Calculated properties

Task: estimate the r²SCAN result for Ra₂SiO₄ in No. 164.
Answer: formation enthalpy -3.07 eV/atom